DFT results

Crystal & Symmetry & System & Theory & Calculated VBM–CBM gap [eV] & measured \\
\hline
Nb$_2$Hf$_2$CN & P3m1, No. 156 & in the Ti$_2$Nb$_2$CN lattice & HSE06 & 0.00 & - \\
C$_2$N$_2$S$_3$ & Pnma, No. 62 & in the C$_2$N$_2$Se$_3$ lattice & GW (G0W0 from r²SCAN) & 5.24 & - \\
CsCl-type UAs & - & - & r²SCAN+SOC & 0.00 & UAs (Fm-3m): band gap = 0 eV (a metal, no gap) \\
MgZnSi & P63/mmc & - & HSEsol & 0.00 & - \\
Zr3S4Te2 & P3m1 & at 3 GPa & vdW-DF2 & 0.00 & - \\
VZnPO$_6$ & Cm, No. 8 & - & HSE06 & 4.00 & - \\
Hg$_2$PbSeTe$_2$ & I4/mmm, No. 139 & - & HSE06 & 0.00 & - \\
B$_7$NP$_6$ & I$\bar{4}$m2, No. 119 & +3% isotropic strain within the (001) plane & PBEsol & 0.39 & - \\
InBr$_2$I & P6$_3$/mmc, No. 194 & in the TlBr$_2$I lattice & HSE06 & 2.37 & - \\
MnAl2SnO6 & R3 & - & HISS & 4.33 & - \\
BaSr3Cd4Bi4S2 & Amm2 & at 1.5 GPa & AM05 & 0.00 & - \\
KP$_3$O$_8$ & C2/m, No. 12 & - & AM05 & 4.65 & - \\